DFT results

Compound & Case & Functional & Remark & Result \\
\hline
α-cristobalite SiO$_{2}$(101) with 4.9 Q³ silanols/nm² & O atom (bonded to C and Hf; one of 4 alike) of intact adsorbed Hf(OEt)4, coverage 0.61 per nm² & PBEsol ΔSCF on r2SCAN+rVV10 geometries & not checked against measurements; at best metastable, as a reacted form is lower & core-level O 1s binding-energy shift (relative to O bonded to C and Hf in gaseous Hf(OEt)4) 0.00 eV \\
amorphous InGaZnO$_{4}$ generated with a cooling rate of 3 K/ps & Ga atom (bonded to 4 O; 3.30 Å from the defect) at an O vacancy holding one H (charge -1; as H on metal; the missing O was bonded to 1 In, 1 Ga and 2 Zn; nearest metals Zn at 1.6 Å, Zn at 1.9 Å, Ga at 2.2 Å, In at 2.6 Å and Ga at 3.0 Å) & DFT-r2SCAN & not checked against measurements; a learned potential made the glass; metals trap two of the electrons, and in HSE06 such forms are almost never as stable as charge +1; without the cell's charged background, about 0.2 eV higher per unit of positive charge; with the core hole its sign may differ & initial-state Ga 1s binding-energy shift (relative to its element's mean in the defect-free film) -0.16 eV; initial-state Ga 1s binding-energy shift (relative to the same atom without the defect) 0.03 eV \\